DFT results

Crystal, Case, Method, Remark, Result
OH-terminated amorphous SiO₂ (4.1 OH nm⁻²), "band of the O-H stretch of weakly hydrogen-bonded OH bonded to Si (one mode per cell) at the reacting site before the step O-H* + (O)2Hf(C5H5)(NMe2)* → (O)3Hf(C5H5)* + HNMe2 (earlier: HfCp(NMe2)3 binds at O-H and loses NMe2 as HNMe2, then the grafted group loses NMe2 as HNMe2 to another O-H), A_cell = 1.5 nm²", GGA-PBEsol, "one small patch, and a learned potential made the glass", average length of the bonds undergoing the stretching vibration 0.977 Å
β-Si₃N₄(0001) with surface densities of 6.0 nm⁻² for NH₂ and 6.0 nm⁻² for NH, "band of the antisymmetric Si-N stretch of NH bonded to two Si (mixed with the bend of CH bonded to two C and Ru; one mode per cell) at the reacting site after the step Ru(chd)(CO)3 → Ru(chd)(CO)2* + CO (chd = 1,3-cyclohexadiene), A_cell = 1.5 nm²", rev-vdW-DF2, the product may have lower forms, average length of the bonds undergoing the stretching vibration 1.718 Å
hydroxylated m-HfO₂(1̄11) with 2.3 terminal and 2.3 bridging OH groups per nm², "band of the antisymmetric Mo-O stretch of O bonded to Hf and Mo (the higher in wavenumber of 2 such; 2 modes per cell) at the reacting site after the step O-H* + O-MoO2Cl* → (O)2MoO2* + HCl (earlier: MoO2Cl2 binds at O-H and loses Cl as HCl), A_cell = 1.3 nm²", rev-vdW-DF2, "other bonds also changed, which the equation doesn't show; the product may have lower forms", average length of the bonds undergoing the stretching vibration 1.836 Å
clean Mo(110) surface, "band of the symmetric Mo-C stretch of CH2 bonded to C and three Mo (mixed with the skeletal bend at CH2 bonded to C and three Mo; skeletal bend at Mo bonded to C and 10 Mo; one mode per cell) at the reacting site before the step Et* → CH2=CH2* + H* (earlier: Et is adsorbed alone), A_cell = 1.1 nm²", GGA-PBEsol, -, average length of the bonds undergoing the stretching vibration 2.250 Å
bare Ru(0001), "band of the antisymmetric C-H stretch of CH3 bonded to N (2 modes per cell) at the reacting site before the step SiMe3* → SiMe2* + Me* (earlier: SiMe3(NMe2) dissociates at its bond to NMe2), 1.0 nm² cell", rev-vdW-DF2, -, average length of the bonds undergoing the stretching vibration 1.109 Å
otherwise H-covered Si(001)-2×1, "band of the antisymmetric Si-H stretch of SiH3 bonded to C (mixed with the antisymmetric Si-H stretch of SiH3 bonded to Si; one mode per cell) at the reacting site after the step Si2H6(g) → SiH3* + SiH3* (at the two atoms of one dimer (bare Si and bare C)), 2.4 nm² cell", r²SCAN+rVV10, the product may have lower forms, average length of the bonds undergoing the stretching vibration 1.485 Å; Cartesian force constant of the bonded pair projected onto the bond axis 16.4 eV/Å²; band composition (share of the assigned motion) 53 %
clean Ir(111) surface, "band of the Mo-Cl stretch of Cl bonded to Mo (one mode per cell) at the reacting site after the step MoO2Cl2 → MoO2Cl* + Cl*, A_cell = 1.0 nm²", rev-vdW-DF2, the product may have lower forms, average length of the bonds undergoing the stretching vibration 2.261 Å